First-principles data

| formula | symmetry | system | theory | remark | stretching force constant between P and Si (the 3 nearest Si) [eV/Å²] | stretching force constant between P and Ge (the 3 nearest Ge) [eV/Å²] |
|---|---|---|---|---|---|---|
| zinc-blende Ge0.5Si0.5 | F-43m | P interstitial defect, ordered structure, +1 charge state | DFT (PBEsol) | from a small supercell, whose images affect the defect strongly; the force constants are rough | 4.3 | 3.9 |